Calculated properties

the reaction Ru(cymene)(tmm)* → Ru(CH2C(CH)CH2)(cymene)* + H* on Ru(0001) precovered with 5.0 H per nm², 1.59 nm² cell, cymene: p-cymene, tmm: trimethylenemethane by harmonic transition-state theory on RPBE//rev-vdW-DF2 (remark: the search may have missed a lower arrangement of the layer; any barrier to entering the layer is left out; may be too fast, as any rise to the separated fragments isn't counted) → log10 of the reactive sticking coefficient at 300 °C, neglecting site blocking by the layer -16.1
dissociation step *HCOOH → *HCO + *OH on F/Mo(110) with 7.1 F atoms per nm² already on the surface, slab cell with a surface area of 1.12 nm² by harmonic transition-state theory on r2SCAN+rVV10//rev-vdW-DF2 (remark: the same calculation in rev-vdW-DF2 missed its lab check on clean surfaces' barriers; the barrier may be too high, as the path starts above the reactants' lowest state; the layer rearranges into a higher form than its reference, and a lower one may exist; any barrier to entering the layer is left out) → log10 of the reactive sticking coefficient at 300 °C, neglecting site blocking by the layer 0.0
reaction RhCp(CO)2* → Rh(cyclo[CCHCHCHCH])(CO)2* + H* on Rh(111) precovered with 1.3 (Cp) per nm², slab cell with a surface area of 1.57 nm² by harmonic transition-state theory on rev-vdW-DF2 (remark: this method missed its lab check on clean surfaces' barriers; the barrier may be too high, as the path starts above the reactants' lowest state; may be too fast, as any rise to the separated fragments isn't counted) → log10 of the reactive sticking coefficient at 300 °C, neglecting site blocking by the layer 0.0
reaction Cu(hfac)2* → Cu(hfac)* + hfac* on Al-terminated θ-CuAl2(001) precovered with 15.9 Al per nm², 1.83 nm² cell, hfac: hexafluoroacetylacetonate by harmonic transition-state theory on rev-vdW-DF2 (remark: this method missed its lab check on clean surfaces' barriers; may be too fast, as any rise to the separated fragments isn't counted) → log10 of the reactive uptake coefficient per gas-surface collision at T = 300 °C 0.0